Formula; Space group; Case; Theory; Remark; Result
Y2RuNiGa4; Amm2; -; BEEF-vdW; -; density of states within about 0.4 eV of the Fermi level 0.615 states/eV per atom
ordered LaP0.2As0.8 (010) surface; Immm; 9.1 Å thick film; GGA-PBEsol; -; surface energy 0.7 J/m²
Zn2CdTe3; Cmc21; -; r2SCAN+rVV10; -; volume 30 Å³ per atom
Mg6In2N; P4/mmm; neutral nitrogen-site vacancy, 36-atom supercell; LDA; -; density of states within about 0.4 eV of the Fermi level 0.357 states/eV per atom
FeNi4; R-3m; substitutional cobalt on the nickel site (next to 3 Fe and 9 Ni), 1-in-28 replacement; GGA-PBEsol; -; substitution energy 0.1 eV
FeRu4CoAl6; Amm2; -; GGA-PBEsol; not the ground state; "density of states within about 0.4 eV of the Fermi level 0.710 states/eV per atom; spin polarisation near the Fermi level -34.23 %; largest spin moment on one atom 1.718 μB; energy of mixing from Fe5CoAl6 and Ru5CoAl6 in the Cmmm structure -2.916 meV/atom"
Sr2GeO4; I4/mmm; neutral oxygen-site vacancy (next to 2 Ge), 35-atom supercell; HSE; -; "mean outward shift of the defect site's first shell of neighbours -0.107 Å; largest shift of a host atom 0.283 Å"
K2PtI4; P4/mmm; -; MACE-MPA-0+D3(BJ) (machine-learned potential); -; "elastic constant C44 6.92 GPa; highest zone-centre vibration of the computed cell 184.7 cm⁻¹; Poisson's ratio (Hill average) 0.236; longitudinal speed of sound in a polycrystal 2.102 km/s; transverse speed of sound in a polycrystal 1.235 km/s; elastic Debye temperature 117.7 K"